- germanium (100) surface, initially bare with p(2×2) buckled dimers, with 9.4 × 10¹⁴ Cl atoms/cm² adsorbed, removal of one surface atom as GeCl4(g), cell area 1.28 nm²: RPBE//r2SCAN+rVV10 (remark: not checked against measurements; a rebuilt layer, which a real surface needn't reach; an upper bound) removal energy (at the easiest site found, with any ligands taken from the surface) -0.49 eV